DFT results

With harmonic transition-state theory on rev-vdW-DF2, we obtain for breakdown of CH₃OH* into CH₃* and OH* on an Ir(111) surface carrying a preadsorbed O layer of 9.7 atoms per nm² (1.03 nm² cell) (remark: this method missed its lab check on clean surfaces' barriers; the layer rearranges into a higher form than its reference, and a lower one may exist; the barrier may be too high, as the path starts above the reactants' lowest state; the search may have missed a lower arrangement of the layer) a log10 of the forward rate constant in s⁻¹ (200 °C) of -10.3, a log10 of the forward rate constant in s⁻¹ (300 °C) of -6.1, a log10 of the forward rate constant in s⁻¹ (400 °C) of -3.2 and a log10 of the backward rate constant in s⁻¹ (300 °C, per site at unit coverages) of -1.2.